Calculated properties

When a ZrSc$_{3}$(101) slab (space group I4/mmm) is calculated with DFT-PBE, the surface energy is 1.36 J/m². We ran DFT-PBE on Ca5Au3 (space group I4/mcm) and found that its energy of formation is -0.69 eV per atom. We ran r2SCAN+rVV10 on a TlCl$_{3}$(111) slab (space group C2/m) and found that its surface energy is 0.20 J/m². When a Cu$_{6}$La$_{2}$Ba(0001) slab (space group P6/mmm) is calculated with DFT-r2SCAN, the surface energy is 0.82 J/m². When Si: silicon with 2 P added and 1 Si removed, structure a78e8b is calculated with DFT-r2SCAN, the energy from the start is -0.53 eV. When Al$_{3}$Mo$_{12}$Si (space group Pmmm) is calculated with DFT-r2SCAN, the energy of formation is -0.28 eV per atom. When NaHSeO4 (space group P21/c) is calculated with GW (G₀W₀@r2SCAN), the calculated band gap is 7.72 eV. We ran r2SCAN+rVV10 on Li3AlS3 (space group C2/c) and found that its net moment is 0.00 μB per atom. We ran DFT-r2SCAN on SnNiCe (space group Pnma) and found that its density is 8.13 g/cm³, its cohesive energy is 4.59 eV/atom and its states at Fermi level is 1.072 per eV per atom. We ran PBE hop and exchange barriers with kinetic Monte Carlo on the Pd/Rh(100) system at a growth temperature of 330 K and a deposition flux of 0.05 monolayers/s and found that its atoms swapped into the seed is 0.0 %. When a MgSO$_{4}$(110) slab (space group Pnma) is calculated with DFT-r2SCAN, the surface energy is 0.67 J/m². When MgLaSi (space group Pnma) is calculated with DFT-r2SCAN, the volume is 24.4 Å³ per atom.